Simulation summary

Q: What does PBEsol give for cubic perovskite calcium ruthenium trioxide (remark: doubtful)?
A: The maximum local spin moment is 1.058 μ_B.

Q: What does PBEsol give for Cu2Na2TeO6 [C2/m] (+1.5% uniaxial strain parallel to [001])?
A: The maximum local spin moment is 0.543 μ_B, the ΔE vs. the undeformed cell is 0.814 meV atom⁻¹ and the σ (uniaxial, tension positive) is 1.404 GPa.

Task: estimate the PBEsol result for a 2D sheet of Bi2MnTe4.
Answer: maximum local spin moment 4.050 μ_B

Task: estimate the PBE+U result for TlCo6InO8 [I4/m].
Answer: maximum local spin moment 2.600 μ_B